First-principles data

* Fe<sub>3</sub>Sn (P6<sub>3</sub>/mmc, #194): PBEsol+DMFT maximum PM-phase persistent d-shell moment 1.651 μB, instantaneous d-shell moment (maximum over sites) 2.251 μB
* TaFeB<sub>4</sub> (P6/mmm, #191), (11-20) slab, t<sub>film</sub> = 6.2 Å: PBEsol+DMFT maximum PM-phase persistent d-shell moment 0.878 μB, instantaneous d-shell moment (maximum over sites) 1.877 μB, quasiparticle mass renormalization 1.775